Computed values

crystal; space group; system; theory; enthalpy of formation [eV per atom]
rhombohedral Ga2AlB5N8; R3m, No. 160; -; r²SCAN+D3(BJ); -0.8
rhombohedral PbBi2Po4; R-3m, No. 166; ultrathin sheet, 1 layer; rVV10; -0.1